Sn3Se4 [C2/m], -3% isotropic strain within the (001) plane | r²SCAN | a: 15.03 Å | unit-cell edge length b: 3.908 Å | c: 7.276 Å | mass density: 5.822 g/cm^3 | mean distance to the closest neighbouring atom: 2.786 Å | shortest Se–neighbor distance in the first coordination shell: 2.768 Å
Hf2IrRhPd2Ga2 [P-4m2] | r²SCAN | mass density: 13.16 g/cm^3 | mean distance to the closest neighbouring atom: 2.737 Å | a: 4.429 Å | c: 6.457 Å | average distance from the Pd site to its 8 nearest neighbors: 2.741 Å
B2AsSb [R3m] | r2SCAN+SOC | average volume per atom: 15.9 Å³/atom
SiSe2 [P-3m1], +1.5% biaxial strain in the (0001) plane | MACE-MPA-0+D3(BJ) (machine-learned potential) | strain energy: 5.423 meV atom⁻¹ | average in-plane stress (tensile positive): 2.709 GPa